First-principles data

Task: estimate the optB88-vdW//rev-vdW-DF2 result for the reaction Ni(Cp)* → Ni(cyclo[CCHCHCHCH])* + H* on Ni-terminated δ-Ni2Si(100) (axes b < a < c) (remark: this method puts whole depositions too far uphill).
Answer: reaction energy E_rxn, non-interacting separate adsorbates 0.72 eV

Task: estimate the HSE06 hybrid DFT result for a tantalum interstitial defect in β-trisilicon tetranitride (charge 0, spin 1/2, about S6 symmetry, nucleus: Si with 4 N at 1.73 to 1.75 Å, 3.48 Å from the atom with the most spin, mean of 6 alike) (remark: the isotropic part lacks core polarization).
Answer: ²⁹Si isotropic hyperfine coupling constant -0.51 MHz and anisotropic ²⁹Si hyperfine constant b (A∥ = a + 2b) -0.36 MHz

Task: estimate the LAK + Boltzmann transport with a constant mean free path result for YWC2 in Pnma (crystal structure from r2SCAN, cell edges b, a, c in order of increasing length) (remark: the same calculation in r2SCAN missed its lab check; the mean Hall coefficient's sign depends on the scattering that is assumed; so anisotropic that a polycrystal's value can lie far from the mean).
Answer: ordinary Hall coefficient for B ∥ a and ωcτ ≪ 1 at 295 K (RH < 0 for electrons) -0.350 ×10⁻¹⁰ m³/C, weak-field ordinary Hall coefficient at 295 K with the magnetic field along the b axis -13.0 ×10⁻¹⁰ m³/C, low-field ordinary Hall coeff. (295 K, B ∥ c, n-type negative) 6.28 ×10⁻¹⁰ m³/C and 295 K ordinary Hall coeff. (low field, avg. over directions, − for electrons, + for holes) -2.37 ×10⁻¹⁰ m³/C

Q: What does ωB97M-V//r2SCAN+rVV10 give for the reaction [C6H13S]* + Hf(NMe2)4 → NMe2* + [C6H13S]Hf(NMe2)3 (Hf(NMe2)4 = tetrakis(dimethylamido)hafnium) at a full inhibitor layer of hexanethiol (bound by HexSH + OH* → C6H13S* + H2O; 4.2 per nm²), less one molecule per cell, on amorphous HfO2 surface with an OH density of 6.7 nm⁻² (slab cell with a surface area of 1.19 nm²) (remark: not checked against measurements; one patch of a glass that a learned potential made; the separated products may be too high)?
A: The net reaction energy with reactants and products at infinite separation is 0.11 eV.

Task: estimate the r2SCAN on r2SCAN+rVV10 geometries result for a surface C atom (bonded to 3 H, and to C of the adsorbate; 1.8 Å below the adsorbate-free surface's top heavy atom) beside reacted benzaldehyde (turned into C8H9O (with CH3 from the slab, on Si)) on amorphous SiO2 bearing 4.1 silicon-bound CH3 groups per square nanometer (adsorbed at a surface density of 0.69 × 10¹⁴ per cm²) (remark: one small patch, and a learned potential made the glass; other products may be lower).
Answer: ground-state Bader charge of C 0.03 e and Bader atomic charge q(C) in the core-hole final state, hole charge counted -1.09 e

Task: estimate the B3LYP-D4/C-PCM result for the intermediate in the aqueous cleavage of the Si-O bond of SiH2(OH)-OSiH3 (a cluster model of hydrogen silsesquioxane) by acid hydrolysis with H3O⁺ (3 further explicit waters, etchant at 1 mol/L, associative path; at this point: adduct).
Answer: Si–O_LG distance (LG: leaving group) 1.936 Å

Q: What does DLPNO-CCSD(T)/CBS//B3LYP-D4 plus ωB97M-V/SMD solvation with no outer waters give for the reaction [Si(OH)4] + C6H6O3 ⇌ [Si(C6H5O3)(OH)3] + H2O in aqueous solution (ligand, in any protonation state: maltolate) (remark: not checked against measurements, and ωB97M-V/SMD's mean absolute error on binding constants is 8.1 log units)?
A: The common logarithm of the reaction equilibrium constant at 25 °C is -2.1.

Q: What does r2SCAN+rVV10 give for a 2 QL α-In2Se3 film (octahedral sides in, tetrahedral sides out) sheared from AbBcA BaCcB to AbBcA CbAaC stacking order (with +4% biaxial strain applied, stacking notation starts at the bottom, capitals mark anions) (remark: not checked against measurements)?
A: The a (fixed at the monolayer value for the given strain) is 4.189 Å, the magnitude of the electrostatic potential step across a lone α-In2Se3 layer on this lattice is 1.277 V, the change in the vacuum-to-vacuum electric potential difference, top minus bottom is -26.7 mV, the switchable P_2D (half the absolute change in vertical dipole per area) is 0.118 pC/m, the interlayer cohesive energy is 16.40 meV/Å² and the peak shear stress between the layers is 405 MPa.

Q: What does r2SCAN+rVV10 give for the reaction Al(CH3)3(g) → Al(CH3)2* + CH3* (dissociative adsorption; Al(CH3)2 goes to the N atom and CH3 to the Ga atom) at two top atoms that surface each other across a trough (bare Ga and bare N) on clean GaN(10-10) (1.32 nm² cell) (remark: not checked against measurements)?
A: The precursor-state adsorption energy before reaction (negative = bound) is -2.13 eV and the E_rxn (product vs. separated reactants) is -2.45 eV.

Q: What does r2SCAN+rVV10 give for the CoSi2(001)/Pca2_1-Hf0.5Zr0.5O2(001)/CoSi2(001) junction in short circuit with Si termination of both electrodes (8 cation planes thick, ordered alloy, fluorite-type CoSi2 strained to fit the film, abrupt single-domain model, polarization counted from cubic fluorite, with 1 O removed for each outermost cation at its top interface, polarized toward the top interface, planes counted from the interface that the polarization points away from) (remark: not checked against measurements; the electrode is strained by up to 5.1%)?
A: The plane-resolved DOS at E = EF in cation plane no. 7 is 0.12 per eV per cation and the plane-resolved DOS at E = EF in cation plane no. 8 is 0.38 per eV per cation.

Task: estimate the DFT-LDA result for rock-salt Al0.75Sc0.25N with 18.8% Ge substitution and 6.25% compensating cation vacancies (both per cation site) (relaxed lattice parameters and positions (zero stress), one Al24Sc12Ge9N48 SQS, no configurational averaging) (remark: not checked against measurements).
Answer: unit-cell edge length a 4.171 Å

Q: What does HSE06 hybrid DFT give for MoCoB in Pnma (crystal structure from r2SCAN, cell edges b, a, c in order of increasing length)?
A: The ballistic conductance per unit area across the (111) plane is 0.241 ×10¹⁵ S/m².